{"compound": "initially bare tetragonal SrTiO3(001), SrO-ended, after replacing 14.9 O per nm² by S", "system": "1.21 nm² cell", "method": "RPBE//r²SCAN+rVV10", "remark": "a rebuilt layer, which a real surface needn't reach; the slab may be too thin", "modification-induced vacuum level shift, measured against the potential deep inside the slab [eV]": 2.58}
{"compound": "rearranged, initially bare β-Si3N4(0001) with 4.0 N/nm² each replaced by 3 Br", "system": "A = 1.50 nm² per surface cell", "method": "RPBE//r²SCAN+rVV10", "remark": "a rebuilt layer, which a real surface needn't reach", "modification-induced vacuum level shift, measured against the potential deep inside the slab [eV]": 0.17}
{"compound": "germanium (100) surface, initially bare with p(2×2) buckled dimers, with 9.4 × 10¹⁴ I atoms/cm² adsorbed", "system": "A = 1.28 nm² per surface cell", "method": "rev-vdW-DF2//r²SCAN+rVV10", "remark": "a rebuilt layer, which a real surface needn't reach; r2SCAN+rVV10 missed its lab check on level shifts", "modification-induced vacuum level shift, measured against the potential deep inside the slab [eV]": 1.02}
{"compound": "GaN(0001), with three F for every four top Ga atoms, after adsorbing 7.6 HF per nm²", "system": "1.05 nm² cell", "method": "HSE06//r²SCAN+rVV10", "remark": "a rebuilt layer, which a real surface needn't reach; the polar slab has an unscreened field", "modification-induced vacuum level shift, measured against the potential deep inside the slab [eV]": -0.28}
{"compound": "Br-covered GaAs(110) at a coverage of 5.9 Br atoms/nm², starting from the clean surface", "system": "A = 1.35 nm² per surface cell", "method": "r²SCAN+rVV10", "remark": "a rebuilt layer, which a real surface needn't reach; this method missed its lab check on level shifts", "modification-induced vacuum level shift, measured against the potential deep inside the slab [eV]": 1.12}
{"compound": "Si0.5Ge0.5(100) p(2×2) buckled-dimer surface with 6.5 O atoms nm⁻² adsorbed on the initially clean surface", "system": "A = 1.23 nm² per surface cell", "method": "RPBE//r²SCAN+rVV10", "remark": "a rebuilt layer, which a real surface needn't reach; one random arrangement of the alloy; r2SCAN+rVV10 missed its lab check on level shifts", "modification-induced vacuum level shift, measured against the potential deep inside the slab [eV]": -0.41}
{"compound": "diamond(100)-(2×1), with one H on each dimer atom, after adsorbing 15.8 O per nm²", "system": "A = 1.01 nm² per surface cell", "method": "RPBE//r²SCAN+rVV10", "remark": "r2SCAN+rVV10 missed its lab check on level shifts", "modification-induced vacuum level shift, measured against the potential deep inside the slab [eV]": 2.07}
{"compound": "AlN(0001) with 75% of the surface Al atoms terminated by OH and 25% by H2O, after adsorption of 2.0 HF/nm²", "system": "A = 1.00 nm² per surface cell", "method": "HSE06//r²SCAN+rVV10", "remark": "a rebuilt layer, which a real surface needn't reach; the polar slab has an unscreened field; the starting surface has a lower form", "modification-induced vacuum level shift, measured against the potential deep inside the slab [eV]": 0.91}